DFT results

DD-RSH-CAM gives Sr replacing Si in ZrSiO4 [I41/amd] (remark: this charge state isn't settled) a nearest-neighbour distance d_NN of Sr (neighbour: O), charge 0 of 2.19 angstrom, a Sr displacement from the ideal lattice site, charge state 0 of 0.77 angstrom, a nearest-neighbour distance d_NN of Sr (neighbour: O), charge -2 of 2.15 angstrom and a Sr displacement from the ideal lattice site, charge state -2 of 0.81 angstrom.